Calculated properties

compound & symmetry & system & method & remark & maximum zone-center phonon frequency (no LO-TO splitting) [cm^-1] \\
\hline
Ba2NbO6Sn & No. 123 & - & SevenNet-l3i5 (machine-learned potential) & without LO-TO splitting & 541 \\
C48H20Cl4 & No. 2 & - & r²SCAN+D3(BJ) & without LO-TO splitting & 3257 \\
HgMn3S2Te2 & R3m & - & MACE-MPA-0 (machine-learned potential) & without LO-TO splitting & 275 \\
Cr4Mo3 & No. 12 & - & PET-OMat-S (machine-learned potential) & without LO-TO splitting & 288 \\
Mo3Ru2Ni & P-6m2 & - & PET-OMat-S (machine-learned potential) & without LO-TO splitting & 230 \\
Ba2CMo2O5 & No. 123 & - & DFT (PBEsol) & without LO-TO splitting & 745 \\
O4SiTi & No. 65 & - & DFT (r2SCAN) & without LO-TO splitting & 874 \\
C6H3F3 & No. 15 & under 3 GPa & r²SCAN+D3(BJ) & without LO-TO splitting & 3283 \\